Computed values

| formula | case | theory | remark | ΔΔE_ads vs. clean surface (positive = weaker binding) [eV] |
|---|---|---|---|---|
| (CH3)3CNH2 on Ru(0001) with 1.9 preadsorbed MeCp ligands per nm² | 1.59 nm² cell | optB88-vdW//rev-vdW-DF2 | the same calculation in rev-vdW-DF2 missed its lab check on clean surfaces; the clean surface's cell may differ in width | 0.25 |
| MoH2(EtCp)2 adsorbed on Mo(110) precovered with 9.1 NH per nm² | 1.75 nm² cell | rev-vdW-DF2 | this method missed its lab check on clean surfaces; the layer rearranges into a higher form than its reference, and a lower one may exist; an adsorbate's ring lies on the surface, and has nearly left its metal; it may split as it lands; the layer has a lower arrangement that the search missed | 2.36 |
| iodine atom on rhodium (111) at a MeCp precoverage of 1.9 per nm² | 1.57 nm² cell | optB88-vdW//rev-vdW-DF2 | the same calculation in rev-vdW-DF2 missed its lab check on clean surfaces; the clean surface's cell may differ in width | 0.00 |
| CH2OH adsorbed on the Ir(211) surface with 1.6 preadsorbed acetylacetonate ligands per nm² | 1.82 nm² cell, acac: acetylacetonate | r2SCAN+rVV10//rev-vdW-DF2 | the same calculation in rev-vdW-DF2 missed its lab check on clean surfaces; an adsorbed state may be short-lived; the layer has a lower arrangement that the search missed; the search may have missed a lower arrangement of the layer; the clean surface's cell may differ in width | 0.05 |